ordered Ta0.125Nb0.875As0.125P0.875 (P2), neutral missing Nb atom (VNb) (site 5 of 5), simulation box of 32 atoms by PBEsol → electronic DOS in a window of about ±0.4 eV centered on the Fermi energy 0.424 states/eV per atom
CaMg5Pt6 (Cmmm), Cd substituting for Mg (site 2 of 3), 1 in 15 by r2SCAN+rVV10 → electronic DOS in a window of about ±0.4 eV centered on the Fermi energy 0.231 states/eV per atom
CaRuPtSi2 (I-4m2), neutral Ca antisite on the Pt site (CaPt), simulation box of 25 atoms by optB88-vdW → electronic DOS in a window of about ±0.4 eV centered on the Fermi energy 0.469 states/eV per atom
Lu2Au2In (P4/mbm), Cd substitutional on Au (CdAu), 1 out of 12 by PBEsol → electronic DOS in a window of about ±0.4 eV centered on the Fermi energy 0.519 states/eV per atom